Compound; System; Functional; Remark; Mean lateral stress at the highest normal stress, tension positive [GPa]; τ_b at peak σ_n [GPa]
fcc Cu Σ5 (310)[001] symmetric tilt GB with O on an interstitial site; 0.20 nm² of boundary per O atom, tensile test along the boundary normal at T = 0 K, in-plane lattice constants held fixed, 40-site bicrystal, shortest in-plane dimension 3.6 Å, boundary separation 12 Å; r2SCAN; a rearranged structure's, as it gave way in part first, so it may depend much on the loading steps; 9.4; 0.0